Task: estimate the HSE06 result for a carbon–chlorine defect pair (C_O–Cl_O) in monoclinic ZrO2 (charge 0, spin 1/2, on the O site with 4 Zr at a mean 2.21 Å and the O site with 3 Zr at a mean 2.09 Å, about C1 symmetry, nucleus: Zr with 5 O at 2.06 to 2.26 Å, 1 C at 2.31 Å and 1 Cl at 2.43 Å, 2.31 Å from the atom with the most spin) (remark: this charge is never the stable one; the isotropic part is numerically unsure by about 3 MHz; the isotropic part lacks core polarization).
Answer: zirconium-91 principal hyperfine coupling (smallest in magnitude) -6.69 MHz, ⁹¹Zr hyperfine interaction tensor eigenvalue of second-largest magnitude -9.08 MHz and zirconium-91 principal hyperfine coupling (largest in magnitude) -21.0 MHz

Task: estimate the HSE06 result for a carbon–yttrium defect pair (C_O–Y_Zr) in ordered Hf0.5Zr0.5O2 (space group #7) (polar orthorhombic phase, Hf and Zr in alternate (001) planes, charge +2, spin 1/2, on the O site with 2 Hf and 2 Zr at a mean 2.19 Å, about C1 symmetry, nucleus: Zr with 6 O at 2.06 to 2.19 Å and 1 C at 2.34 Å, 2.34 Å from the atom with the most spin) (remark: the isotropic part is numerically unsure by about 3 MHz; the isotropic part lacks core polarization).
Answer: zirconium-91 principal hyperfine coupling (smallest in magnitude) 3.30 MHz, ⁹¹Zr hyperfine interaction tensor eigenvalue of second-largest magnitude 8.46 MHz and zirconium-91 principal hyperfine coupling (largest in magnitude) -9.90 MHz